Calculated properties

Calculations on LaMnGeO5 (P-1) with HSE06 yield a theoretical minimum vertical gap between the valence and conduction bands of 3.02 eV.

Calculations on rhombohedral Pb3MgCl8 (R-3m) with HSE06 yield a theoretical minimum vertical gap between the valence and conduction bands of 4.30 eV, a theoretical SOC-corrected band gap of 3.71 eV and a theoretical direct band gap with SOC of 3.84 eV.

With HSE06, we obtain for rhombohedral Tl3InO6 (R-3) a theoretical minimum vertical gap between the valence and conduction bands of 0.81 eV, a theoretical SOC-corrected band gap of 0.78 eV and a theoretical direct band gap with SOC of 0.80 eV.

With HSE06, we obtain for cubic Cs2MnVBr6 (Fm-3m) a theoretical minimum vertical gap between the valence and conduction bands of 3.07 eV.